{"formula": "YFe2GeSi", "sg": "I4mm", "xc": "r2SCAN", "crystallographic density Dx [g/cc]": 6.20, "energy above the lowest-energy combination of other phases [meV per atom]": 8, "crystal binding energy relative to isolated atoms [eV atom⁻¹]": 4.93, "total density of states (TDOS) at EF [per eV per atom]": 0.27}
{"formula": "Zn2ZrGeN4", "sg": "Cc", "xc": "r2SCAN", "crystallographic density Dx [g/cc]": 6.14, "energy above the lowest-energy combination of other phases [meV per atom]": 27, "crystal binding energy relative to isolated atoms [eV atom⁻¹]": 4.66}
{"formula": "BiFe3O6", "sg": "Pc", "xc": "r2SCAN+U+rVV10", "crystallographic density Dx [g/cc]": 7.08, "energy above the lowest-energy combination of other phases [meV per atom]": 29}
{"formula": "Mn2Ru2Al", "sg": "I4/mmm", "xc": "r2SCAN", "crystallographic density Dx [g/cc]": 8.30, "crystal binding energy relative to isolated atoms [eV atom⁻¹]": 4.89, "total density of states (TDOS) at EF [per eV per atom]": 0.558}
{"formula": "VSeF2", "sg": "P2_1", "xc": "r2SCAN+U+rVV10", "crystallographic density Dx [g/cc]": 4.30, "energy above the lowest-energy combination of other phases [meV per atom]": 55}
{"formula": "hexagonal-diamond Ge", "xc": "r2SCAN", "crystallographic density Dx [g/cc]": 5.28, "energy above the lowest-energy combination of other phases [meV per atom]": 16, "crystal binding energy relative to isolated atoms [eV atom⁻¹]": 3.86, "experimental value": "Ge (diamond structure, Fd-3m): cohesive energy 372 kJ/mol; Ge (diamond, Fd-3m): density 5.36 g/cm³ (293 K)"}
{"formula": "Hf2MnZn3", "sg": "P6_3/mmc", "xc": "r2SCAN", "crystallographic density Dx [g/cc]": 10.36, "crystal binding energy relative to isolated atoms [eV atom⁻¹]": 3.68, "total density of states (TDOS) at EF [per eV per atom]": 0.348}
{"formula": "Bi2GeS5", "sg": "P-1", "xc": "r2SCAN+rVV10", "crystallographic density Dx [g/cc]": 5.52, "energy above the lowest-energy combination of other phases [meV per atom]": 35, "crystal binding energy relative to isolated atoms [eV atom⁻¹]": 3.46}
{"formula": "Cr6Ru", "sg": "R-3m", "xc": "r2SCAN", "crystallographic density Dx [g/cc]": 7.47, "energy above the lowest-energy combination of other phases [meV per atom]": 69, "crystal binding energy relative to isolated atoms [eV atom⁻¹]": 3.82, "total density of states (TDOS) at EF [per eV per atom]": 0.23}
{"formula": "V5Si3", "sg": "C2/m", "case": "no spin", "xc": "r2SCAN", "crystallographic density Dx [g/cc]": 5.42, "crystal binding energy relative to isolated atoms [eV atom⁻¹]": 5.24, "total density of states (TDOS) at EF [per eV per atom]": 0.547, "experimental value": "V5Si3 (tetragonal, I4/mcm): density 5.36 g/cm³"}
{"formula": "ErNi2ScO5", "sg": "Cmc21", "xc": "r2SCAN+U", "crystallographic density Dx [g/cc]": 7.12}
{"formula": "Y7B3", "sg": "P3", "xc": "r2SCAN", "crystallographic density Dx [g/cc]": 4.48, "energy above the lowest-energy combination of other phases [meV per atom]": 46, "crystal binding energy relative to isolated atoms [eV atom⁻¹]": 4.98, "total density of states (TDOS) at EF [per eV per atom]": 0.67}
{"formula": "Bi2SiS5", "sg": "P2_1/c", "xc": "r2SCAN+rVV10", "crystallographic density Dx [g/cc]": 5.15, "energy above the lowest-energy combination of other phases [meV per atom]": 51, "crystal binding energy relative to isolated atoms [eV atom⁻¹]": 3.68}
{"formula": "Mg4TaN4", "sg": "P-1", "xc": "r2SCAN", "crystallographic density Dx [g/cc]": 5.21, "energy above the lowest-energy combination of other phases [meV per atom]": 57, "crystal binding energy relative to isolated atoms [eV atom⁻¹]": 4.85}
{"formula": "SrYCuFeO5", "sg": "P4mm", "xc": "r2SCAN+U", "crystallographic density Dx [g/cc]": 5.58, "energy above the lowest-energy combination of other phases [meV per atom]": 10}
{"formula": "Y2MnCoSn2", "sg": "P2_1/m", "xc": "r2SCAN", "crystallographic density Dx [g/cc]": 6.65, "energy above the lowest-energy combination of other phases [meV per atom]": 96, "crystal binding energy relative to isolated atoms [eV atom⁻¹]": 4.32, "total density of states (TDOS) at EF [per eV per atom]": 0.40}
{"formula": "Ba3HfO5", "sg": "Aem2", "xc": "r2SCAN", "crystallographic density Dx [g/cc]": 6.89, "energy above the lowest-energy combination of other phases [meV per atom]": 10, "crystal binding energy relative to isolated atoms [eV atom⁻¹]": 6.23}
{"formula": "BaSrZr2O6", "sg": "Imm2", "xc": "r2SCAN", "crystallographic density Dx [g/cc]": 5.80, "energy above the lowest-energy combination of other phases [meV per atom]": 13, "crystal binding energy relative to isolated atoms [eV atom⁻¹]": 6.81}
{"formula": "Fe7Co8Sn", "sg": "R-3m", "xc": "r2SCAN", "crystallographic density Dx [g/cc]": 8.54, "energy above the lowest-energy combination of other phases [meV per atom]": 27, "crystal binding energy relative to isolated atoms [eV atom⁻¹]": 4.77, "total density of states (TDOS) at EF [per eV per atom]": 0.25}
{"formula": "PmTaBr8", "sg": "P-1", "xc": "r2SCAN+rVV10", "crystallographic density Dx [g/cc]": 4.26, "energy above the lowest-energy combination of other phases [meV per atom]": 93}
{"formula": "VFeAl", "sg": "Imma", "xc": "r2SCAN", "crystallographic density Dx [g/cc]": 5.47, "energy above the lowest-energy combination of other phases [meV per atom]": 150, "crystal binding energy relative to isolated atoms [eV atom⁻¹]": 4.44, "total density of states (TDOS) at EF [per eV per atom]": 0.66}
{"formula": "NbP2Se7", "sg": "Pmc2_1", "xc": "r2SCAN+rVV10", "crystallographic density Dx [g/cc]": 4.47, "energy above the lowest-energy combination of other phases [meV per atom]": -6, "crystal binding energy relative to isolated atoms [eV atom⁻¹]": 3.64}
{"formula": "Sr4ON2", "sg": "C2/m", "xc": "r2SCAN", "crystallographic density Dx [g/cc]": 4.27, "energy above the lowest-energy combination of other phases [meV per atom]": 68, "crystal binding energy relative to isolated atoms [eV atom⁻¹]": 4.07}
{"formula": "CoNbF6", "sg": "I4/m", "xc": "r2SCAN+U", "crystallographic density Dx [g/cc]": 4.17, "energy above the lowest-energy combination of other phases [meV per atom]": 60}